Q: What does HSE06 give for AgRh(CO3)2 (P-31c)?
A: The calculated band gap is 3.3 eV.

Task: estimate the HSE06 result for KAuF6 (potassium hexafluoroaurate(V)) (R-3, No. 148).
Answer: calculated band gap 4.4 eV

Task: estimate the HSE06 result for O6 P2 Zr1 (R-3, No. 148).
Answer: calculated band gap 5.8 eV

Task: estimate the HSE06 result for boric oxide-I.
Answer: calculated band gap 8.4 eV
In the lab, it shows a band gap of 9.0 eV (α, hexagonal).

Task: estimate the HSE06 result for mercury indium selenide (HgIn2Se2) (P-3m1, No. 164).
Answer: calculated band gap 1.1 eV

Task: estimate the r²SCAN+D4 result for ordered LiI0.4Br0.6 (Cmc21, No. 36).
Answer: calculated band gap 4.9 eV

Task: estimate the HSE06 result for Ba1 F1 O3 V1 (Pnma, No. 62).
Answer: calculated band gap 4.6 eV

Task: estimate the r²SCAN+rVV10 result for scandium molybdenum oxide (ScMoO4) (C2/m, No. 12).
Answer: calculated band gap 0.4 eV